First-principles data

WC run on InGa3Al2P6 [P3m1, no. 156] finished: mh* (harmonic average over directions) = 0.323 m_0
r²SCAN+D4 run on In2NP [P3m1, no. 156], under 1 GPa finished: volume = 20 Å3/atom
r²SCAN run on Mg3Y6Cu2Ni [Cmmm, no. 65], ε_biax = -0.5% in the (010) plane finished: softest optical mode frequency at q = 0 (negative if unstable) = 65.75 cm^-1
r²SCAN run on KCaI2Br [P1, no. 1] finished: calculated Eg (direct) = 4.862 eV
CHGNet 0.3.0 (machine-learned potential) run on K3WO3F3 [R3, no. 146] finished: softest optical mode frequency at q = 0 (negative if unstable) = 63.72 cm^-1
GGA-PBEsol run on BaMg4Ga2Pb [P4/mmm, no. 123] finished: volume = 26 Å3/atom
GGA-PBEsol run on ScAlPAs [P-4m2, no. 115] finished: formation enthalpy = -0.6 eV atom⁻¹
PET-MAD-S 1.6 (machine-learned potential) run on Hf3LiAl2 [P4/mmm] finished: formation enthalpy = -0.1 eV atom⁻¹
PBEsol+U run on TbSBr [P4/nmm] finished: mh* (harmonic average over directions) = 0.539 m_0, elastic constant C11 = 97.49 GPa, elastic constant C12 = 58.77 GPa, elastic constant C13 = 45.25 GPa, elastic constant C33 = 157.9 GPa, elastic constant C44 = -21.54 GPa
r²SCAN run on LaRhGa [Amm2] finished: electron-phonon mass enhancement parameter λ = 0.882, mean free path le of conduction electrons at 300 K = 2.925 nm
HSE run on In2GaAlN4 [R3m, no. 160] finished: calculated Eg (direct) = 1.600 eV
BEEF-vdW run on HfSiS4 [I41/amd, no. 141] finished: B0 = 85 GPa
r²SCAN run on LaY2Tl3Se6 [C2/m, no. 12] (remark: doubtful) finished: conduction-band effective mass = 0.80 m_0
SG4 run on MgZrIrTl [F-43m] (remark: without LO-TO splitting) finished: highest Γ-point phonon frequency = 285 cm^-1
GGA-PBEsol run on MgAgAs-type TiPtGe, ε_biax = -1.5% in the (110) plane finished: volume = 17 Å3/atom
GGA-PBEsol run on Cd2Mg5Te7 [R3m, no. 160] finished: volume = 34 Å3/atom